Relaxed structures from a DFT study of these cases, among others:
- the reaction O(surface) + H2S(g) → S(surface) + H2O(g) on initially bare anatase TiO2(001), after replacing 0.8 O per nm² by S
- the reaction O(surface) + 1/2 S2(g) → S(surface) + 1/2 O2(g) on initially bare anatase TiO2(001), after replacing 0.8 O per nm² by S
- the reaction O(surface) + H2S(g) → S(surface) + H2O(g) on initially bare anatase TiO2(001), after replacing 1.6 O per nm² by S
- the reaction O(surface) + 1/2 S2(g) → S(surface) + 1/2 O2(g) on initially bare anatase TiO2(001), after replacing 1.6 O per nm² by S
- the reaction O(surface) + H2S(g) → S(surface) + H2O(g) on initially bare anatase TiO2(001), after replacing 3.1 O per nm² by S
- the reaction O(surface) + 1/2 S2(g) → S(surface) + 1/2 O2(g) on initially bare anatase TiO2(001), after replacing 3.1 O per nm² by S
- the reaction O(surface) + H2S(g) → S(surface) + H2O(g) on initially bare anatase TiO2(001), after replacing 5.5 O per nm² by S
- the reaction O(surface) + 1/2 S2(g) → S(surface) + 1/2 O2(g) on initially bare anatase TiO2(001), after replacing 5.5 O per nm² by S

They can include metastable forms and reference structures, such as a clean host or a free molecule. Learned potentials proposed many of the starting structures, and made any amorphous part.

The surface at one coverage (O71STi36), relaxed in r2SCAN+rVV10 with the first 54 atoms held:
108
Lattice="11.3252 0 0 0 11.3252 0 0 0 28" pbc="T T F"
O 3.769 2.027 2
O 7.544 2.027 2
O 11.319 2.027 2
O 3.769 5.802 2
O 7.544 5.802 2
O 11.319 5.802 2
O 3.769 9.577 2
O 7.544 9.577 2
O 11.319 9.577 2
Ti 3.769 3.681 2.552
Ti 7.544 3.681 2.552
Ti 11.319 3.681 2.552
Ti 3.769 7.456 2.552
Ti 7.544 7.456 2.552
Ti 11.319 7.456 2.552
Ti 3.769 11.231 2.552
Ti 7.544 11.231 2.552
Ti 11.319 11.231 2.552
O 1.882 0.134 2.915
O 5.657 0.134 2.915
O 9.432 0.134 2.915
O 1.882 3.909 2.915
O 5.657 3.909 2.915
O 9.432 3.909 2.915
O 1.882 7.684 2.915
O 5.657 7.684 2.915
O 9.432 7.684 2.915
O 3.769 3.637 4.476
O 7.544 3.637 4.476
O 11.319 3.637 4.476
O 3.769 7.412 4.476
O 7.544 7.412 4.476
O 11.319 7.412 4.476
O 3.769 11.187 4.476
O 7.544 11.187 4.476
O 11.319 11.187 4.476
Ti 1.881 3.761 4.87
Ti 5.657 3.761 4.87
Ti 9.432 3.761 4.87
Ti 1.881 7.536 4.87
Ti 5.657 7.536 4.87
Ti 9.432 7.536 4.87
Ti 1.881 11.311 4.87
Ti 5.657 11.311 4.87
Ti 9.432 11.311 4.87
O 1.881 1.839 5.289
O 5.657 1.839 5.289
O 9.432 1.839 5.289
O 1.881 5.614 5.289
O 5.657 5.614 5.289
O 9.432 5.614 5.289
O 1.881 9.389 5.289
O 5.657 9.389 5.289
O 9.432 9.389 5.289
O 1.88 3.726 6.856
O 5.698 3.729 6.869
O 9.388 3.729 6.869
O 1.88 7.499 6.858
O 5.657 7.507 6.852
O 9.428 7.507 6.852
O 1.88 11.279 6.857
O 5.647 11.275 6.854
O 9.439 11.275 6.854
Ti 1.88 1.877 7.279
Ti 5.664 1.863 7.278
Ti 9.422 1.863 7.278
Ti 1.88 5.648 7.278
Ti 5.664 5.641 7.283
Ti 9.422 5.641 7.283
Ti 1.88 9.426 7.273
Ti 5.64 9.414 7.267
Ti 9.445 9.414 7.267
O 7.543 1.734 7.69
O 3.771 1.765 7.67
O 11.315 1.765 7.67
O 3.77 5.515 7.667
O 11.316 5.515 7.667
O 7.543 5.629 7.714
O 3.766 9.301 7.666
O 11.32 9.301 7.666
O 7.543 9.353 7.677
O 5.667 1.916 9.233
O 9.419 1.916 9.233
O 1.881 1.995 9.235
O 1.881 5.777 9.236
O 5.648 5.839 9.224
O 9.439 5.84 9.224
O 5.655 9.533 9.227
O 9.431 9.534 9.227
O 1.881 9.564 9.224
Ti 7.543 1.682 9.63
Ti 3.77 1.767 9.595
Ti 11.316 1.767 9.595
Ti 3.771 5.55 9.59
Ti 11.315 5.55 9.59
Ti 7.543 5.893 9.64
Ti 0.001 9.335 9.599
Ti 3.76 9.335 9.599
Ti 7.543 9.438 9.578
O 0.003 0.11 10.145
O 3.759 0.11 10.145
O 3.789 3.887 10.109
O 11.297 3.887 10.109
O 0.009 7.688 10.151
O 3.752 7.688 10.151
O 7.543 7.696 10.198
O 7.543 11.302 10.192
S 7.544 3.873 10.807

The surface at one coverage (O70S2Ti36), relaxed in r2SCAN+rVV10 with the first 54 atoms held:
108
Lattice="11.3252 0 0 0 11.3252 0 0 0 28" pbc="T T F"
O 3.769 2.027 2
O 7.544 2.027 2
O 11.319 2.027 2
O 3.769 5.802 2
O 7.544 5.802 2
O 11.319 5.802 2
O 3.769 9.577 2
O 7.544 9.577 2
O 11.319 9.577 2
Ti 3.769 3.681 2.552
Ti 7.544 3.681 2.552
Ti 11.319 3.681 2.552
Ti 3.769 7.456 2.552
Ti 7.544 7.456 2.552
Ti 11.319 7.456 2.552
Ti 3.769 11.231 2.552
Ti 7.544 11.231 2.552
Ti 11.319 11.231 2.552
O 1.882 0.134 2.915
O 5.657 0.134 2.915
O 9.432 0.134 2.915
O 1.882 3.909 2.915
O 5.657 3.909 2.915
O 9.432 3.909 2.915
O 1.882 7.684 2.915
O 5.657 7.684 2.915
O 9.432 7.684 2.915
O 3.769 3.637 4.476
O 7.544 3.637 4.476
O 11.319 3.637 4.476
O 3.769 7.412 4.476
O 7.544 7.412 4.476
O 11.319 7.412 4.476
O 3.769 11.187 4.476
O 7.544 11.187 4.476
O 11.319 11.187 4.476
Ti 1.881 3.761 4.87
Ti 5.657 3.761 4.87
Ti 9.432 3.761 4.87
Ti 1.881 7.536 4.87
Ti 5.657 7.536 4.87
Ti 9.432 7.536 4.87
Ti 1.881 11.311 4.87
Ti 5.657 11.311 4.87
Ti 9.432 11.311 4.87
O 1.881 1.839 5.289
O 5.657 1.839 5.289
O 9.432 1.839 5.289
O 1.881 5.614 5.289
O 5.657 5.614 5.289
O 9.432 5.614 5.289
O 1.881 9.389 5.289
O 5.657 9.389 5.289
O 9.432 9.389 5.289
O 9.423 3.731 6.849
O 1.888 3.724 6.855
O 5.66 3.735 6.853
O 1.838 7.507 6.87
O 5.647 7.5 6.853
O 9.485 7.503 6.866
O 1.883 11.283 6.851
O 5.7 11.277 6.87
O 9.387 11.285 6.864
Ti 1.896 1.862 7.27
Ti 5.666 1.865 7.279
Ti 9.408 1.853 7.274
Ti 1.873 5.639 7.277
Ti 5.642 5.64 7.27
Ti 9.455 5.626 7.27
Ti 1.873 9.418 7.284
Ti 5.666 9.412 7.281
Ti 9.432 9.402 7.282
O 3.774 1.747 7.662
O 11.317 1.8 7.677
O 7.542 1.861 7.708
O 3.764 5.546 7.666
O 11.321 5.522 7.691
O 7.548 5.606 7.677
O 3.77 9.31 7.668
O 7.547 9.28 7.69
O 11.316 9.437 7.708
O 1.883 1.955 9.23
O 5.651 2.039 9.218
O 9.434 2.015 9.221
O 9.44 5.629 9.229
O 1.871 5.665 9.226
O 5.657 5.72 9.231
O 5.669 9.437 9.237
O 9.421 9.494 9.224
O 1.884 9.573 9.23
Ti 3.78 1.76 9.594
Ti 11.315 1.88 9.578
Ti 7.536 2.099 9.648
Ti -0.001 5.443 9.64
Ti 3.759 5.523 9.6
Ti 7.547 5.64 9.58
Ti 7.552 9.219 9.627
Ti 3.769 9.293 9.591
Ti 11.316 9.645 9.639
O 3.804 0.098 10.108
O 3.766 3.869 10.146
O 3.738 7.624 10.104
O 11.296 0.114 10.168
O 0.011 3.731 10.198
O 7.533 3.884 10.204
O 7.571 7.495 10.161
S 7.529 0.075 10.81
S 0.001 7.598 10.808

The surface at one coverage (O68S4Ti36), relaxed in r2SCAN+rVV10 with the first 54 atoms held:
108
Lattice="11.3252 0 0 0 11.3252 0 0 0 28" pbc="T T F"
O 3.769 2.027 2
O 7.544 2.027 2
O 11.319 2.027 2
O 3.769 5.802 2
O 7.544 5.802 2
O 11.319 5.802 2
O 3.769 9.577 2
O 7.544 9.577 2
O 11.319 9.577 2
Ti 3.769 3.681 2.552
Ti 7.544 3.681 2.552
Ti 11.319 3.681 2.552
Ti 3.769 7.456 2.552
Ti 7.544 7.456 2.552
Ti 11.319 7.456 2.552
Ti 3.769 11.231 2.552
Ti 7.544 11.231 2.552
Ti 11.319 11.231 2.552
O 1.882 0.134 2.915
O 5.657 0.134 2.915
O 9.432 0.134 2.915
O 1.882 3.909 2.915
O 5.657 3.909 2.915
O 9.432 3.909 2.915
O 1.882 7.684 2.915
O 5.657 7.684 2.915
O 9.432 7.684 2.915
O 3.769 3.637 4.476
O 7.544 3.637 4.476
O 11.319 3.637 4.476
O 3.769 7.412 4.476
O 7.544 7.412 4.476
O 11.319 7.412 4.476
O 3.769 11.187 4.476
O 7.544 11.187 4.476
O 11.319 11.187 4.476
Ti 1.881 3.761 4.87
Ti 5.657 3.761 4.87
Ti 9.432 3.761 4.87
Ti 1.881 7.536 4.87
Ti 5.657 7.536 4.87
Ti 9.432 7.536 4.87
Ti 1.881 11.311 4.87
Ti 5.657 11.311 4.87
Ti 9.432 11.311 4.87
O 1.881 1.839 5.289
O 5.657 1.839 5.289
O 9.432 1.839 5.289
O 1.881 5.614 5.289
O 5.657 5.614 5.289
O 9.432 5.614 5.289
O 1.881 9.389 5.289
O 5.657 9.389 5.289
O 9.432 9.389 5.289
O 1.939 3.734 6.863
O 5.657 3.734 6.884
O 9.374 3.734 6.863
O 1.851 7.509 6.859
O 5.657 7.517 6.851
O 9.463 7.509 6.859
O 1.849 11.284 6.859
O 5.657 11.275 6.851
O 9.465 11.284 6.859
Ti 1.889 1.849 7.275
Ti 5.657 1.844 7.287
Ti 9.425 1.849 7.275
Ti 1.888 5.622 7.275
Ti 5.657 5.627 7.288
Ti 9.425 5.623 7.275
Ti 1.848 9.398 7.274
Ti 5.657 9.398 7.269
Ti 9.466 9.399 7.274
O 3.771 1.786 7.7
O 7.543 1.786 7.7
O 11.319 1.923 7.679
O 11.319 5.539 7.678
O 3.771 5.672 7.702
O 7.543 5.672 7.702
O 3.76 9.392 7.681
O 7.554 9.392 7.681
O 11.319 9.392 7.715
O 5.657 1.701 9.233
O 1.869 1.804 9.222
O 9.444 1.804 9.222
O 1.867 5.684 9.22
O 9.447 5.684 9.22
O 5.657 5.789 9.232
O 1.87 9.407 9.229
O 5.657 9.405 9.23
O 9.444 9.407 9.228
Ti 3.768 1.622 9.636
Ti 7.546 1.622 9.636
Ti 11.319 2.002 9.613
Ti 11.319 5.476 9.613
Ti 3.768 5.85 9.636
Ti 7.546 5.85 9.636
Ti 3.754 9.397 9.59
Ti 7.559 9.397 9.59
Ti 11.319 9.402 9.71
O 11.319 3.741 10.195
O 3.746 7.608 10.19
O 7.567 7.608 10.19
O 3.747 11.201 10.189
O 7.566 11.201 10.189
S 3.812 3.745 10.756
S 7.502 3.745 10.756
S 11.319 0.025 10.93
S 11.319 7.46 10.93

The surface at one coverage (O68S4Ti36), relaxed in r2SCAN+rVV10 with the first 54 atoms held:
108
Lattice="11.3252 0 0 0 11.3252 0 0 0 28" pbc="T T F"
O 3.769 2.027 2
O 7.544 2.027 2
O 11.319 2.027 2
O 3.769 5.802 2
O 7.544 5.802 2
O 11.319 5.802 2
O 3.769 9.577 2
O 7.544 9.577 2
O 11.319 9.577 2
Ti 3.769 3.681 2.552
Ti 7.544 3.681 2.552
Ti 11.319 3.681 2.552
Ti 3.769 7.456 2.552
Ti 7.544 7.456 2.552
Ti 11.319 7.456 2.552
Ti 3.769 11.231 2.552
Ti 7.544 11.231 2.552
Ti 11.319 11.231 2.552
O 1.882 0.134 2.915
O 5.657 0.134 2.915
O 9.432 0.134 2.915
O 1.882 3.909 2.915
O 5.657 3.909 2.915
O 9.432 3.909 2.915
O 1.882 7.684 2.915
O 5.657 7.684 2.915
O 9.432 7.684 2.915
O 3.769 3.637 4.476
O 7.544 3.637 4.476
O 11.319 3.637 4.476
O 3.769 7.412 4.476
O 7.544 7.412 4.476
O 11.319 7.412 4.476
O 3.769 11.187 4.476
O 7.544 11.187 4.476
O 11.319 11.187 4.476
Ti 1.881 3.761 4.87
Ti 5.657 3.761 4.87
Ti 9.432 3.761 4.87
Ti 1.881 7.536 4.87
Ti 5.657 7.536 4.87
Ti 9.432 7.536 4.87
Ti 1.881 11.311 4.87
Ti 5.657 11.311 4.87
Ti 9.432 11.311 4.87
O 1.881 1.839 5.289
O 5.657 1.839 5.289
O 9.432 1.839 5.289
O 1.881 5.614 5.289
O 5.657 5.614 5.289
O 9.432 5.614 5.289
O 1.881 9.389 5.289
O 5.657 9.389 5.289
O 9.432 9.389 5.289
O 1.85 3.734 6.858
O 5.657 3.742 6.85
O 9.464 3.734 6.858
O 1.85 7.509 6.859
O 5.657 7.501 6.851
O 9.464 7.509 6.859
O 1.94 11.284 6.862
O 5.657 11.284 6.884
O 9.374 11.284 6.862
Ti 1.889 1.846 7.275
Ti 9.425 1.846 7.275
Ti 5.657 1.851 7.288
Ti 1.848 5.622 7.274
Ti 5.657 5.623 7.269
Ti 9.466 5.622 7.274
Ti 1.889 9.398 7.275
Ti 5.657 9.394 7.289
Ti 9.425 9.398 7.275
O 11.319 1.764 7.677
O 3.771 1.9 7.702
O 7.543 1.9 7.702
O 3.76 5.62 7.681
O 7.554 5.62 7.681
O 11.319 5.619 7.715
O 3.77 9.339 7.701
O 7.543 9.339 7.701
O 11.32 9.476 7.679
O 1.867 1.907 9.22
O 9.447 1.907 9.22
O 5.657 2.007 9.233
O 1.87 5.627 9.229
O 5.657 5.625 9.23
O 9.443 5.626 9.229
O 5.657 9.246 9.233
O 1.868 9.347 9.221
O 9.445 9.347 9.221
Ti 11.319 1.699 9.613
Ti 3.768 2.074 9.637
Ti 7.546 2.074 9.637
Ti 3.754 5.622 9.591
Ti 7.559 5.622 9.591
Ti 3.767 9.172 9.637
Ti 7.546 9.172 9.637
Ti 11.319 9.55 9.613
Ti 11.319 5.625 9.711
O 3.747 3.828 10.191
O 7.567 3.828 10.191
O 3.748 7.421 10.19
O 7.566 7.421 10.19
O 11.319 11.287 10.194
S 3.81 11.289 10.755
S 7.504 11.289 10.755
S 11.32 3.681 10.931
S 11.319 7.57 10.931

The surface at one coverage (O65S7Ti36), relaxed in r2SCAN+rVV10 with the first 54 atoms held:
108
Lattice="11.3252 0 0 0 11.3252 0 0 0 28" pbc="T T F"
O 3.769 2.027 2
O 7.544 2.027 2
O 11.319 2.027 2
O 3.769 5.802 2
O 7.544 5.802 2
O 11.319 5.802 2
O 3.769 9.577 2
O 7.544 9.577 2
O 11.319 9.577 2
Ti 3.769 3.681 2.552
Ti 7.544 3.681 2.552
Ti 11.319 3.681 2.552
Ti 3.769 7.456 2.552
Ti 7.544 7.456 2.552
Ti 11.319 7.456 2.552
Ti 3.769 11.231 2.552
Ti 7.544 11.231 2.552
Ti 11.319 11.231 2.552
O 1.882 0.134 2.915
O 5.657 0.134 2.915
O 9.432 0.134 2.915
O 1.882 3.909 2.915
O 5.657 3.909 2.915
O 9.432 3.909 2.915
O 1.882 7.684 2.915
O 5.657 7.684 2.915
O 9.432 7.684 2.915
O 3.769 3.637 4.476
O 7.544 3.637 4.476
O 11.319 3.637 4.476
O 3.769 7.412 4.476
O 7.544 7.412 4.476
O 11.319 7.412 4.476
O 3.769 11.187 4.476
O 7.544 11.187 4.476
O 11.319 11.187 4.476
Ti 1.881 3.761 4.87
Ti 5.657 3.761 4.87
Ti 9.432 3.761 4.87
Ti 1.881 7.536 4.87
Ti 5.657 7.536 4.87
Ti 9.432 7.536 4.87
Ti 1.881 11.311 4.87
Ti 5.657 11.311 4.87
Ti 9.432 11.311 4.87
O 1.881 1.839 5.289
O 5.657 1.839 5.289
O 9.432 1.839 5.289
O 1.881 5.614 5.289
O 5.657 5.614 5.289
O 9.432 5.614 5.289
O 1.881 9.389 5.289
O 5.657 9.389 5.289
O 9.432 9.389 5.289
O 1.86 3.735 6.856
O 5.684 3.733 6.859
O 9.426 3.733 6.865
O 1.89 7.507 6.865
O 5.657 7.509 6.869
O 9.423 7.511 6.865
O 1.887 11.285 6.865
O 5.629 11.285 6.859
O 9.453 11.283 6.855
Ti 1.871 1.848 7.273
Ti 5.657 1.847 7.271
Ti 9.442 1.847 7.273
Ti 1.871 5.623 7.275
Ti 5.675 5.623 7.282
Ti 9.425 5.624 7.282
Ti 1.888 9.396 7.283
Ti 5.638 9.397 7.282
Ti 9.442 9.398 7.275
O 7.548 1.806 7.689
O 11.319 1.845 7.7
O 3.765 1.884 7.69
O 3.77 5.591 7.692
O 7.548 5.631 7.715
O 11.315 5.636 7.699
O 3.765 9.383 7.715
O 7.543 9.424 7.693
O 11.323 9.379 7.699
O 9.435 1.811 9.228
O 1.878 1.891 9.228
O 5.657 1.851 9.218
O 1.877 5.563 9.229
O 5.658 5.567 9.23
O 9.435 5.603 9.237
O 1.878 9.425 9.236
O 5.654 9.46 9.231
O 9.437 9.464 9.229
Ti 7.545 1.692 9.624
Ti 3.768 2.006 9.625
Ti 3.772 5.452 9.616
Ti 7.54 9.571 9.617
Ti 11.319 1.849 9.67
Ti 7.546 5.609 9.687
Ti 11.315 5.611 9.659
Ti 3.767 9.414 9.687
Ti 11.323 9.413 9.659
O 3.775 3.726 10.236
O 7.538 11.298 10.236
S 3.753 0.044 10.916
S 7.56 3.657 10.916
S 3.777 7.446 10.873
S 11.319 7.512 10.932
S 7.536 7.579 10.874
S 11.286 3.727 10.97
S 0.027 11.298 10.971

The surface at one coverage (O63S9Ti36), relaxed in r2SCAN+rVV10 with the first 54 atoms held:
108
Lattice="11.3252 0 0 0 11.3252 0 0 0 28" pbc="T T F"
O 3.769 2.027 2
O 7.544 2.027 2
O 11.319 2.027 2
O 3.769 5.802 2
O 7.544 5.802 2
O 11.319 5.802 2
O 3.769 9.577 2
O 7.544 9.577 2
O 11.319 9.577 2
Ti 3.769 3.681 2.552
Ti 7.544 3.681 2.552
Ti 11.319 3.681 2.552
Ti 3.769 7.456 2.552
Ti 7.544 7.456 2.552
Ti 11.319 7.456 2.552
Ti 3.769 11.231 2.552
Ti 7.544 11.231 2.552
Ti 11.319 11.231 2.552
O 1.882 0.134 2.915
O 5.657 0.134 2.915
O 9.432 0.134 2.915
O 1.882 3.909 2.915
O 5.657 3.909 2.915
O 9.432 3.909 2.915
O 1.882 7.684 2.915
O 5.657 7.684 2.915
O 9.432 7.684 2.915
O 3.769 3.637 4.476
O 7.544 3.637 4.476
O 11.319 3.637 4.476
O 3.769 7.412 4.476
O 7.544 7.412 4.476
O 11.319 7.412 4.476
O 3.769 11.187 4.476
O 7.544 11.187 4.476
O 11.319 11.187 4.476
Ti 1.881 3.761 4.87
Ti 5.657 3.761 4.87
Ti 9.432 3.761 4.87
Ti 1.881 7.536 4.87
Ti 5.657 7.536 4.87
Ti 9.432 7.536 4.87
Ti 1.881 11.311 4.87
Ti 5.657 11.311 4.87
Ti 9.432 11.311 4.87
O 1.881 1.839 5.289
O 5.657 1.839 5.289
O 9.432 1.839 5.289
O 1.881 5.614 5.289
O 5.657 5.614 5.289
O 9.432 5.614 5.289
O 1.881 9.389 5.289
O 5.657 9.389 5.289
O 9.432 9.389 5.289
O 1.882 3.734 6.862
O 5.657 3.734 6.862
O 9.431 3.734 6.862
O 1.882 7.509 6.862
O 5.657 7.509 6.862
O 9.431 7.509 6.862
O 1.881 11.284 6.862
O 5.656 11.284 6.862
O 9.432 11.284 6.862
Ti 1.882 1.847 7.277
Ti 5.657 1.847 7.277
Ti 9.432 1.847 7.277
Ti 1.882 5.622 7.277
Ti 5.657 5.622 7.277
Ti 9.432 5.622 7.277
Ti 1.882 9.397 7.277
Ti 5.657 9.397 7.277
Ti 9.432 9.397 7.277
O 3.768 1.845 7.699
O 7.543 1.845 7.699
O 11.318 1.845 7.699
O 3.768 5.62 7.699
O 7.543 5.62 7.699
O 11.318 5.62 7.699
O 3.768 9.395 7.699
O 7.543 9.395 7.699
O 11.318 9.395 7.699
O 1.881 1.852 9.232
O 5.656 1.853 9.232
O 9.431 1.853 9.232
O 1.881 5.628 9.232
O 5.656 5.628 9.232
O 9.431 5.628 9.232
O 1.881 9.403 9.232
O 5.656 9.403 9.232
O 9.431 9.403 9.232
Ti 3.768 1.85 9.659
Ti 7.543 1.85 9.659
Ti 11.318 1.85 9.659
Ti 3.768 5.625 9.659
Ti 7.543 5.625 9.659
Ti 11.317 5.625 9.659
Ti 3.768 9.4 9.659
Ti 7.543 9.4 9.659
Ti 11.318 9.4 9.659
S 3.768 3.739 10.953
S 7.543 3.739 10.953
S 11.318 3.739 10.953
S 3.768 7.514 10.953
S 7.543 7.514 10.953
S 11.318 7.514 10.953
S 3.768 11.289 10.954
S 7.543 11.289 10.954
S 11.318 11.289 10.953

The surface at one coverage (O58S14Ti36), relaxed in r2SCAN+rVV10 with the first 54 atoms held:
108
Lattice="11.3252 0 0 0 11.3252 0 0 0 28" pbc="T T F"
O 3.769 2.027 2
O 7.544 2.027 2
O 11.319 2.027 2
O 3.769 5.802 2
O 7.544 5.802 2
O 11.319 5.802 2
O 3.769 9.577 2
O 7.544 9.577 2
O 11.319 9.577 2
Ti 3.769 3.681 2.552
Ti 7.544 3.681 2.552
Ti 11.319 3.681 2.552
Ti 3.769 7.456 2.552
Ti 7.544 7.456 2.552
Ti 11.319 7.456 2.552
Ti 3.769 11.231 2.552
Ti 7.544 11.231 2.552
Ti 11.319 11.231 2.552
O 1.882 0.134 2.915
O 5.657 0.134 2.915
O 9.432 0.134 2.915
O 1.882 3.909 2.915
O 5.657 3.909 2.915
O 9.432 3.909 2.915
O 1.882 7.684 2.915
O 5.657 7.684 2.915
O 9.432 7.684 2.915
O 3.769 3.637 4.476
O 7.544 3.637 4.476
O 11.319 3.637 4.476
O 3.769 7.412 4.476
O 7.544 7.412 4.476
O 11.319 7.412 4.476
O 3.769 11.187 4.476
O 7.544 11.187 4.476
O 11.319 11.187 4.476
Ti 1.881 3.761 4.87
Ti 5.657 3.761 4.87
Ti 9.432 3.761 4.87
Ti 1.881 7.536 4.87
Ti 5.657 7.536 4.87
Ti 9.432 7.536 4.87
Ti 1.881 11.311 4.87
Ti 5.657 11.311 4.87
Ti 9.432 11.311 4.87
O 1.881 1.839 5.289
O 5.657 1.839 5.289
O 9.432 1.839 5.289
O 1.881 5.614 5.289
O 5.657 5.614 5.289
O 9.432 5.614 5.289
O 1.881 9.389 5.289
O 5.657 9.389 5.289
O 9.432 9.389 5.289
O 9.598 3.728 6.809
O 5.429 7.492 6.806
O 9.76 7.493 6.797
O 1.861 11.288 6.849
O 5.362 11.262 6.792
O 9.793 11.267 6.773
O 1.845 3.733 6.859
O 5.67 3.717 6.858
O 1.872 7.507 6.853
Ti 5.8 5.649 7.238
Ti 9.446 5.63 7.24
Ti 5.461 9.413 7.235
Ti 1.872 1.868 7.305
Ti 5.498 1.879 7.262
Ti 9.654 1.852 7.278
Ti 1.898 5.64 7.315
O 7.591 5.613 7.312
Ti 1.897 9.413 7.297
Ti 9.732 9.397 7.256
O 3.712 1.75 7.817
O 3.781 5.494 7.78
O 0.029 5.534 7.944
O 3.699 9.216 7.854
O 0.063 1.736 7.951
S 7.569 8.814 8.045
O 0.133 9.229 7.978
S 7.535 1.082 8.107
O 5.774 6.032 9.239
O 1.978 10.059 9.25
O 5.528 10.052 9.249
O 1.939 2.366 9.262
O 5.541 2.473 9.272
O 1.98 6.109 9.258
S 9.335 2.883 9.507
S 9.448 10.372 9.516
Ti 3.82 5.937 9.645
S 9.18 6.243 9.609
Ti 3.74 2.225 9.796
Ti 0.208 5.946 9.846
Ti 3.755 9.789 9.796
Ti 0.199 2.218 9.953
Ti 0.271 9.777 9.955
Ti 7.199 10.009 10.117
Ti 7.17 2.338 10.193
Ti 7.101 6.244 10.49
S 3.811 7.878 10.99
S 3.75 0.412 11.13
S 3.715 4.189 11.061
S 0.376 4.191 11.239
S 0.27 7.913 11.179
S 0.328 0.442 11.305
S 7.211 0.558 11.545
S 7.135 4.285 11.588
S 7.213 8.281 11.602
